Calculated properties

When Sb-site As in ordered Ba0.5Sr0.5AgSb (P-3m1) (1 in 8) is calculated with WC (remark: doubtful: it includes the strain energy of another functional's geometry), the substitution energy is -0.07 eV.